At the r2SCAN+rVV10 level, orthorhombic perovskite YGaO₃ shows a directionally averaged hole effective mass (harmonic mean) of 1.208 m₀. According to PBEsol, GeSiC2 [P3m1] has a directionally averaged hole effective mass (harmonic mean) of 0.536 m₀, a VRH shear modulus G of 168.2 GPa, an E_VRH of 395.8 GPa, an elastic stiffness coefficient c11 of 450.8 GPa and an elastic stiffness coefficient c12 of 104.9 GPa. At the RPBE level, KBiHf₂O₆ [Pmm2] (remark: doubtful) shows a directionally averaged hole effective mass (harmonic mean) of 1.742 m₀. According to PBEsol, ordered Mg₀.₅Zn₀.₅O [R-3m] has a directionally averaged hole effective mass (harmonic mean) of 1.076 m₀. According to PBEsol, K₃TaNb₂O₉ [P4mm] (+4.5% [110]/[001] shear strain) (remark: doubtful: the cells may differ in a second way, such as a distortion that only some of them made, so their differences needn't come from the stated change) has a directionally averaged hole effective mass (harmonic mean) of 1.652 m₀ and an energy relative to the unstrained structure of 5.966 meV/atom. At the PBE level, LiNbO3-type ZnGeO₃ (under biaxial strain of +2% in the (10-10) plane, other dimensions fixed) shows a directionally averaged hole effective mass (harmonic mean) of 2.454 m₀, an energy relative to the unstrained structure of 9.685 meV/atom and a direction-averaged in-plane stress σip (positive for tension) of 7.728 GPa. At the r2SCAN level, SnWO₅ [Pmc2₁] (remark: doubtful) shows a directionally averaged hole effective mass (harmonic mean) of 3.608 m₀. At the WC level, cubic HfO₂ [Fm-3m] shows a directionally averaged hole effective mass (harmonic mean) of 0.749 m₀.